Calculated properties

DD-PBE0 on HSE06 geometries predicts that Lu on Hf's site next to interstitial Cu in monoclinic HfO2 in P21/c (charge -1, spin 1/2, about C1 symmetry, nucleus: O with 4 Hf at 2.08 to 2.30 Å and 1 Cu at 2.22 Å, 2.22 Å from the atom with the most spin) (remark: this charge is never the stable one) has a ¹⁷O isotropic hyperfine coupling constant of -50.0 MHz, an anisotropic part b of the ¹⁷O hyperfine interaction (A∥ = a_iso + 2b) of -10.1 MHz, a ¹⁷O NQCC of 1.21 MHz and an integrated spin magnetization in the atom's Voronoi volume of 0.074 electrons.